{"formula": "InGa2NAs2", "sg": "Imm2, orthorhombic", "xc": "PET-OMAD-S (machine-learned potential)", "elastic Debye temperature [K]": 315.1}